First-principles data

We ran PBE+D3(BJ) on W$_{2}$S$_{3}$Se (space group Pmc2$_{1}$, #26) and found that its energy relative to the Pmn21 order is -1.169 meV/atom.
When W$_{2}$SSe$_{3}$ (space group P3m1, #156) is calculated with rev-vdW-DF2, the energy relative to the Pmn21 order is 3.470 meV/atom.
When GaAlAs$_{2}$ (space group Pmc2$_{1}$, #26) is calculated with PET-MAD-S 1.6 (machine-learned potential), the energy relative to the Pmn21 order is 0.766 meV/atom.
We ran PBE+D3 on MgZn$_{3}$O$_{4}$ (space group Pmc2$_{1}$, #26) (Pmc21 chemical order, 33% hetero-pairs) (remark: doubtful: it includes the strain energy of another functional's geometry) and found that its energy relative to the Pmn21 order is -0.756 meV/atom.